{"formula": "CdHg2S3", "sg": "Cmc21, No. 36", "xc": "r2SCAN", "harmonic mean of the directional hole effective masses [m0]": 0.161, "G_Hill [GPa]": 15.42, "aggregate Young's modulus Y (VRH) [GPa]": 42.55, "Poisson's ratio (Hill)": 0.380, "longitudinal sound speed in the polycrystalline material [km s⁻¹]": 3.497, "shear sound speed (polycrystalline) [km s⁻¹]": 1.540}
{"formula": "Cd4Hg2SSe5", "sg": "R3, No. 146", "case": "V(Cd)× (site 1 of 2), 24-atom supercell, elemental reference states", "xc": "PBEsol", "defect formation enthalpy ΔH_f [eV]": 3.2}
{"formula": "AgCu2Al4", "sg": "I4mm, No. 107", "case": "(100) surface plane, 4.1 Å slab", "xc": "PET-MAD-S 1.6 (machine-learned potential)", "remark": "doubtful: the cell's symmetry or starting geometry may have kept it from a lower structure", "surface energy γ [J m-2]": 1.3}
{"formula": "TiNb2Ge2", "sg": "P4/mbm, No. 127", "case": "V(Ti)×, periodic cell with 30 atoms", "xc": "r2SCAN", "mean outward displacement of first-shell atoms from the defect site [Å]": -0.129, "largest displacement magnitude among host-lattice atoms [Å]": 0.134}